Simulation summary

[the static χ⁽²⁾, static, by perturbation theory] Sr₂(C₂HO₄)₂(C₂O₄)·2H₂O (P2₁/c, No. 14): static SHG coefficient d for parallel polarizations in the optimal direction = 0.00 pm/V, static powder SHG coefficient = 0.00 pm/V
[r2SCAN, static, by perturbation theory] SrTa2V2O11 (Cm): static SHG coefficient d for parallel polarizations in the optimal direction = 4.29 pm/V, static powder SHG coefficient = 2.19 pm/V